DFT results

r2SCAN gives Sc$_{3}$Ag$_{3}$VTe$_{8}$ (space group #166) a density of states within about 0.4 eV of the Fermi energy of 0.362 states/eV per atom, a degree of spin polarisation around E$_{F}$ of 30.29 % and a largest atomic spin magnetic moment of 1.846 μB.
LDA (VWN) predicts that TaW$_{2}$Mo$_{13}$ (space group #123) (remark: doubtful) has a density of states within about 0.4 eV of the Fermi energy of 0.601 states/eV per atom.
PBEsol predicts that ordered Hf$_{0.5}$Zr$_{0.5}$TiAs (space group #65) has a density of states within about 0.4 eV of the Fermi energy of 0.581 states/eV per atom, a VRH shear modulus G of 76.58 GPa, an aggregate Young's modulus Y (VRH) of 196.7 GPa, a highest Γ-point phonon frequency of the simulation cell of 356.9 1/cm, an energy difference ΔE with respect to the I4mm ordered configuration of 0.092 meV per atom and a VRH Poisson's ratio of 0.284.
r2SCAN gives ScCu$_{2}$O$_{4}$ (space group #88) (in the GdCu$_{2}$O$_{4}$ lattice) a density of states within about 0.4 eV of the Fermi energy of 0.256 states/eV per atom, a degree of spin polarisation around E$_{F}$ of 88.43 % and a largest atomic spin magnetic moment of 0.345 μB.
AM05 predicts that güggenite (MgCu$_{2}$O$_{3}$) (+4.5% [100]/[001] shear strain) has a density of states within about 0.4 eV of the Fermi energy of 0.371 states/eV per atom, a strain energy of 3.494 meV per atom and a shearing stress (τ) of 2.523 GPa.
PBEsol+SOC gives MnAl2Ge (space group Cmcm) (spins alternating (001) planes) (remark: doubtful: the average over energy may be far from the value at the Fermi level itself, and can even change the other way) a density of states within about 0.4 eV of the Fermi energy of 0.417 states/eV per atom.
r2SCAN predicts that VPd4Au3 (space group Fmmm) (-1% biaxial strain in the (001) plane) (remark: doubtful: the cells may be in different spin or electronic states, so their differences needn't come from the stated change) has a density of states within about 0.4 eV of the Fermi energy of 0.674 states/eV per atom, a largest atomic spin magnetic moment of 1.848 μB, a strain energy of 1.382 meV per atom and an average in-plane normal stress (+ tensile, − compressive) of -1.393 GPa.
rev-vdW-DF2 gives PtTeSe (space group #164) a density of states within about 0.4 eV of the Fermi energy of 0.371 states/eV per atom.
rev-vdW-DF2 gives Zr$_{2}$TiMoS$_{8}$ (space group #164) a density of states within about 0.4 eV of the Fermi energy of 0.308 states/eV per atom.
TASK gives Y$_{6}$AsBi$_{3}$Sb$_{2}$ (space group #5) (uniaxial strain ε = -1.5% along [100]) a density of states within about 0.4 eV of the Fermi energy of 0.076 states/eV per atom.
rMS-RPBEl predicts that Mg4Ag4Bi3Sb (space group I4mm) has a density of states within about 0.4 eV of the Fermi energy of 0.209 states/eV per atom.
r2SCAN predicts that CZTS (Cu$_{2}$ZnSnS$_{4}$) (space group #40) (uniaxial strain ε = +0.8% along [100]) has a density of states within about 0.4 eV of the Fermi energy of 0.277 states/eV per atom, a strain energy of 0.290 meV per atom and a tension-positive uniaxial stress of 0.473 GPa.
r2SCAN gives Fe$_{5}$Si$_{7}$ (space group #107) ((001) plane strained biaxially by -2%) a density of states within about 0.4 eV of the Fermi energy of 0.486 states/eV per atom, a degree of spin polarisation around E$_{F}$ of -60.38 % and a largest atomic spin magnetic moment of 1.430 μB.
SOGGA11 gives Co3Pt5 (space group Cmmm) (no spin) a density of states within about 0.4 eV of the Fermi energy of 2.129 states/eV per atom and an energy relative to the ferromagnetically initialized state of 317.0 meV per Co atom.
LDA (VWN) predicts that FeCoNi (space group #62) has a density of states within about 0.4 eV of the Fermi energy of 1.470 states/eV per atom, a degree of spin polarisation around E$_{F}$ of -10.78 % and a largest atomic spin magnetic moment of 2.392 μB.
PBEsol gives Pt5Ga3 (space group Pbam) (-2% uniaxial strain along [001]) a density of states within about 0.4 eV of the Fermi energy of 0.289 states/eV per atom, a strain energy of 2.398 meV per atom and a tension-positive uniaxial stress of -2.561 GPa.
PBEsol gives W4ReMo3Sn4 (space group Amm2) a density of states within about 0.4 eV of the Fermi energy of 0.429 states/eV per atom.
r2SCAN predicts that Cs$_{2}$KVBr$_{6}$ (space group #225) (collinear AFM, moments changing sign from one (111) plane to the next) (remark: doubtful: the average over energy may be far from the value at the Fermi level itself, and can even change the other way) has a density of states within about 0.4 eV of the Fermi energy of 0.419 states/eV per atom.
PBEsol gives GePb$_{2}$ (space group #164) a density of states within about 0.4 eV of the Fermi energy of 0.506 states/eV per atom.
MVS gives NbMn$_{2}$Ga (space group #225) (collinear AFM, moments changing sign from one (110) plane to the next) a density of states within about 0.4 eV of the Fermi energy of 0.541 states/eV per atom and a largest atomic spin magnetic moment of 2.903 μB.
LDA gives ordered ScCo$_{2}$Sn$_{0.5}$Ge$_{0.5}$ (space group #129) (in the Sc$_{2}$Ir$_{4}$SnGe lattice) a density of states within about 0.4 eV of the Fermi energy of 0.943 states/eV per atom.
r2SCAN gives In2AsP (space group P4/nmm) a density of states within about 0.4 eV of the Fermi energy of 0.436 states/eV per atom.
r2SCAN predicts that indium antimonide (InSb) (space group #63) has a density of states within about 0.4 eV of the Fermi energy of 0.377 states/eV per atom.
HISS predicts that Mg3HfTi2Ag6 (space group Cmmm) has a density of states within about 0.4 eV of the Fermi energy of 0.389 states/eV per atom, a degree of spin polarisation around E$_{F}$ of 5.64 % and a largest atomic spin magnetic moment of 1.297 μB.